DFT results

calcium fluoride in Fm-3m, interstitial Ag atom
functional: hybrid DFT (HSE06)
remark: this charge state isn't settled
nearest-neighbor Ag-F distance (charge state +3): 2.10 Å
nearest-neighbor Ag-F distance (charge state +2): 2.07 Å
nearest-neighbor Ag-F distance (charge state +1): 2.38 Å